| crystal | system | theory | remark | transition level below conduction band (+1/-1, between each charge's most stable site, counting only the hydride at -1) [eV] | transition level below conduction band (+1/-1, between each charge's most stable site) [eV] |
|---|---|---|---|---|---|
| H_i in a-InGaZnO<sub>4</sub> | 168-atom supercell, sample 8 | DD-PBE0 | a learned potential made the glass; not checked against measurements | -0.50 | -0.27 |